Computed values

Zn4SnGeO8 [I-4m2], Al substituting for Zn, 1 in 8 by HSE06 (remark: doubtful: it includes the strain energy of another functional's geometry) -> substitution energy E$_{sub}$ -2.4 eV
LaZn$_{3}$In [C2/m], substitutional magnesium impurity at the zinc site (4-fold site), site fraction 1/18 by vdW-DF2 (remark: doubtful: it includes the strain energy of another functional's geometry) -> substitution energy E$_{sub}$ -0.2 eV
ZrCu4Al [F-43m], Sn substituting for Al, 1 in 4 by PET-OMAD-S (machine-learned potential) -> substitution energy E$_{sub}$ 0.6 eV
LaIr2CoAl4 [R-3m], Ru substituting for Ir, 1 in 8 by PET-OMat-S (machine-learned potential) -> substitution energy E$_{sub}$ 0.9 eV
Ti$_{4}$Pt$_{3}$ [R-3], substitutional hafnium impurity at the titanium site (site 2 of 3), site fraction 1/16 by r²SCAN -> substitution energy E$_{sub}$ 0.2 eV
rock salt TaC [Fm-3m], substitutional platinum impurity at the tantalum site, site fraction 1/16 by HSE06 -> substitution energy E$_{sub}$ 5.8 eV
Y5TiN6 [C2/m], P substituting for N (site 1 of 2), 1 in 18 by HSE06 -> substitution energy E$_{sub}$ 2.0 eV
YbZn$_{11}$ [I4$_{1}$/amd], substitutional gallium impurity at the zinc site (site 1 of 3), site fraction 1/22 by HSE06 -> substitution energy E$_{sub}$ 0.2 eV
V$_{2}$Si$_{2}$O$_{7}$ [Fd-3m], substitutional nitrogen impurity at the oxygen site (next to 2 Si), site fraction 1/28 by HSE06 (remark: doubtful: it includes the strain energy of another functional's geometry) -> substitution energy E$_{sub}$ 4.3 eV
Ta$_{2}$WMoSe$_{8}$ [P3m1], substitutional sulfur impurity at the selenium site (site 1 of 8), site fraction 1/24 by optB88-vdW (remark: doubtful: it includes the strain energy of another functional's geometry) -> substitution energy E$_{sub}$ -0.8 eV
Ta2VN3 [P-6m2], F substituting for N (next to 6 Ta), 1 in 12 by optPBE-vdW (remark: doubtful: it includes the strain energy of another functional's geometry) -> substitution energy E$_{sub}$ 2.5 eV
B-type Sc$_{2}$O$_{3}$, substitutional phosphorus impurity at the oxygen site (site 3 of 5), site fraction 1/27 by r²SCAN -> substitution energy E$_{sub}$ 8.1 eV
tetragonal scheelite BiVO$_{4}$, substitutional manganese impurity at the vanadium site, site fraction 1/4 by HSE06 (remark: doubtful: it includes the strain energy of another functional's geometry) -> substitution energy E$_{sub}$ 5.2 eV
GeBi$_{4}$Te$_{7}$ [P-3m1], substitutional rhodium impurity at the bismuth site (site 2 of 2), site fraction 1/16 by MACE-MPA-0 (machine-learned potential) (remark: doubtful: it includes the strain energy of another functional's geometry) -> substitution energy E$_{sub}$ 0.3 eV
In$_{7}$GaTe$_{8}$ [C2], substitutional tin impurity at the indium site (site 5 of 5), site fraction 1/14 by r2SCAN+SOC (remark: doubtful: it includes the strain energy of another functional's geometry) -> substitution energy E$_{sub}$ 1.1 eV
Mg$_{2}$Rh$_{5}$GaB$_{2}$ [P4/mbm], substitutional cadmium impurity at the gallium site, site fraction 1/4 by SevenNet-0 (machine-learned potential) -> substitution energy E$_{sub}$ 1.8 eV
Al$_{3}$PSb$_{2}$ [P3m1], substitutional germanium impurity at the phosphorus site (site 2 of 2), site fraction 1/8 by GGA-PBEsol -> substitution energy E$_{sub}$ 1.3 eV
Ta$_{4}$Al$_{5}$ [I4/mmm], substitutional tin impurity at the aluminum site (next to 8 Al and 4 Ta), site fraction 1/15 by r²SCAN -> substitution energy E$_{sub}$ 1.3 eV
thortveitite (Sc2Si2O7) [C2/m], Se substituting for Si, 1 in 8 by r²SCAN -> substitution energy E$_{sub}$ 8.9 eV
MoSi7C8 [I-4m2], Ge substituting for Si (site 1 of 2), 1 in 14 by TM (remark: doubtful: it includes the strain energy of another functional's geometry) -> substitution energy E$_{sub}$ 1.2 eV
Cu2ZnSiSe4 [Pmn21], B substituting for Si, 1 in 4 by GGA-PBEsol -> substitution energy E$_{sub}$ 1.0 eV
BeSnPAs [I2$_{1}$2$_{1}$2$_{1}$], substitutional gallium impurity at the tin site, site fraction 1/8 by r2SCAN+D3(BJ)-ATM (remark: doubtful) -> substitution energy E$_{sub}$ 0.0 eV
Cu$_{2}$Al$_{5}$ [R-3m], substitutional tin impurity at the aluminum site (next to 12 Al), site fraction 1/35 by HSE06 -> substitution energy E$_{sub}$ 1.0 eV
Heusler MnFe$_{2}$Al, substitutional cobalt impurity at the manganese site, site fraction 1/8 by GGA-PBEsol (remark: not the ground state) -> substitution energy E$_{sub}$ 0.8 eV
Y$_{2}$RhSi$_{3}$ [P6$_{3}$/mmc], substitutional tantalum impurity at the yttrium site (next to 12 Si), site fraction 1/8 by r2SCAN+D3(BJ)-ATM -> substitution energy E$_{sub}$ 2.8 eV
NiAs-type TiSe [P63/mmc], Ni substituting for Ti, 1 in 18 by GGA-PBEsol -> substitution energy E$_{sub}$ 2.3 eV
Zr$_{3}$Pd$_{4}$ [R-3], substitutional indium impurity at the palladium site (site 2 of 3), site fraction 1/16 by HSE06 -> substitution energy E$_{sub}$ 1.0 eV
SnGe$_{3}$Si [Cm], substitutional nitrogen impurity at the germanium site (site 1 of 6), site fraction 1/18 by PBEsol+D3 (remark: doubtful: it includes the strain energy of another functional's geometry) -> substitution energy E$_{sub}$ 0.8 eV
Ca$_{6}$Mg$_{2}$O [Fm-3m], substitutional chlorine impurity at the oxygen site, site fraction 1/4 by LDA (remark: doubtful: it includes the strain energy of another functional's geometry) -> substitution energy E$_{sub}$ 2.8 eV
Ga$_{3}$NAs$_{2}$ [C222$_{1}$], substitutional indium impurity at the gallium site (next to 2 N), site fraction 1/12 by LDA (remark: doubtful: it includes the strain energy of another functional's geometry) -> substitution energy E$_{sub}$ 0.5 eV
Sr$_{5}$MgZn$_{2}$ [Fmmm], substitutional lanthanum impurity at the strontium site (9-fold site), site fraction 1/20 by r²SCAN -> substitution energy E$_{sub}$ 0.2 eV
La2Rh5B4 [Fmmm], Au substituting for Rh (site 1 of 3), 1 in 15 by r2SCAN+rVV10 -> substitution energy E$_{sub}$ 2.0 eV